Formula; Space group; Functional; Result
Li2MgC3; P-4n2; r²SCAN; "vertical energy gap from the conduction band edge to the next band up 1.88 eV; minimum splitting between the top two valence bands near the VBM 0.00 eV; hole effective mass in the lightest direction 0.48 m_e; depth of the highest opposite-spin valence state below the valence band maximum 0.00 eV; splitting between the top two valence bands at the VBM 0.00 eV"
UHf3C4; C2/m; r²SCAN; atomic volume 13 Å^3/atom
V15AlB16; Pmm2; r²SCAN; total magnetic moment per atom 0.0 μB per atom
LaInAs; P4/nmm; r²SCAN+rVV10; "shear modulus G 30 GPa; E 77 GPa"
FeAsO4; I-4; r²SCAN+U; total magnetic moment per atom 0.0 μB per atom
(100)-oriented CaIr2Si2 surface; Pnma; r²SCAN; γ_surf 1.4 J/m²
CsSc2OTeSe; P4mm; r²SCAN; atomic volume 26 Å^3/atom
LuFeB2; Pnma; r²SCAN; "maximum local magnetic moment 1.89 μ_B; μ0M 0.00 T; abs(P(EF)) 0.00 %; energy of the lowest non-ferromagnetic order relative to the ferromagnetic state -6 meV per magnetic atom"